PBE gives ordered Al0.375Ga0.625Te0.25Se0.25S0.5 (P1) a mixing energy relative to Al4TeSeS2 and Ga4TeSeS2 in the Pm structure of -20.93 meV atom⁻¹.